Calculated properties

* ordered In$_{0.25}$Ga$_{0.75}$S (space group P3m1, No. 156): PET-MAD-S 1.6+D3(BJ) (machine-learned potential) K$_0$ 38 GPa
* GeC2O6 (space group C2): MACE-MPA-0 (machine-learned potential) K$_0$ 118 GPa
* HfZrCrN$_3$ (space group P3m1, No. 156): PET-OMat-S (machine-learned potential) K$_0$ 216 GPa
* rock-salt chromium monotelluride: r²SCAN K$_0$ 65 GPa; vs measured: CrTe (P63/mmc): bulk modulus 45.2 GPa
* Co$_6$TaTi (space group P4/mmm, No. 123): LDA K$_0$ 277 GPa
* Hf2Li (space group I4/mmm): GGA-PBEsol K$_0$ 47 GPa
* CdNa$_6$I$_8$ (space group Fm$\bar{3}$m, No. 225): PET-OMAD-S (machine-learned potential) K$_0$ 12 GPa
* Ga$_3$AsSb$_2$ (space group I$\bar{4}$m2, No. 119): PBE+D3 K$_0$ 53 GPa
* ordered W$_{0.25}$Mo$_{0.75}$Te$_2$ (space group Pmm2, No. 25): rVV10 K$_0$ 40 GPa
* wolframite-type GaTaO4 (space group P2/c): MACE-MPA-0 (machine-learned potential) K$_0$ 185 GPa
* TiPtPd2Si4 (space group Pm): PET-OMAD-S (machine-learned potential) K$_0$ 157 GPa
* LaYSi$_2$O$_7$ (space group C2, No. 5): MACE-MPA-0 (machine-learned potential) K$_0$ 121 GPa
* ordered Sn$_{0.125}$Si$_{0.875}$ (space group I$\bar{4}$2m, No. 121), at the lattice parameters of GeSi$_7$: PET-MAD-S 1.6 (machine-learned potential) K$_0$ 103 GPa
* D022 HfAl3 (space group I4/mmm): GGA-PBE K$_0$ 107 GPa
* PtCu5 (space group C2/m): SevenNet-0 (machine-learned potential) K$_0$ 152 GPa
* BSbO$_4$ (space group I4$_1$/amd, No. 141): GGA-PBEsol K$_0$ 229 GPa
* CdLiF$_3$ (space group Pm$\bar{3}$m, No. 221): GGA-PBE K$_0$ 57 GPa
* cubic PTO (space group Pm$\bar{3}$m, No. 221): GGA-PBE K$_0$ 173 GPa; vs measured: PbTiO3 (tetragonal perovskite, P4mm): bulk modulus 88 GPa (single crystal, Brillouin light scattering)
* ordered PbS$_{0.5}$Se$_{0.5}$ (space group Fd$\bar{3}$m, No. 227): MACE-MPA-0 (machine-learned potential) K$_0$ 46 GPa
* CuAl (space group R-3m): SevenNet-0 (machine-learned potential) K$_0$ 109 GPa
* Pt$_2$Ni$_4$FeMn (space group P$\bar{4}$m2, No. 115): PET-OMat-S (machine-learned potential) K$_0$ 148 GPa
* ordered Zn$_{0.5}$Hg$_{0.5}$S$_{0.5}$Te$_{0.5}$ (space group P4/mmm, No. 123): GGA-PBEsol K$_0$ 72 GPa
* Zr$_2$Rb$_2$O$_5$ (space group P4/mmm, No. 123): SevenNet-l3i5 (machine-learned potential) K$_0$ 87 GPa
* Zn$_2$Nb (space group Fd$\bar{3}$m, No. 227): SevenNet-l3i5 (machine-learned potential) K$_0$ 147 GPa
* fluorite-type PtAl2 (space group Fm-3m): SevenNet-0 (machine-learned potential) K$_0$ 125 GPa
* Ti$_2$Si$_2$MoC$_5$ (space group R3m, No. 160): PET-MAD-S 1.6 (machine-learned potential) K$_0$ 191 GPa
* MgBi2HfO6 (space group R3): MACE-MPA-0 (machine-learned potential) K$_0$ 96 GPa
* beryllium selenate (space group I$\bar{4}$, No. 82): MACE-MPA-0 (machine-learned potential) K$_0$ 34 GPa
* Ga$_2$In$_4$P$_3$As$_3$ (space group Cm, No. 8): PET-OMAD-S (machine-learned potential) K$_0$ 61 GPa
* YRbF$_4$ (space group R$\bar{3}$m, No. 166): PET-MAD-S 1.6+D3(BJ) (machine-learned potential) K$_0$ 58 GPa
* PdFe (space group C2/m): PET-OMat-S (machine-learned potential) K$_0$ 204 GPa
* Mg3HgSe2Te2 (space group Pmmm): GGA-PBEsol K$_0$ 57 GPa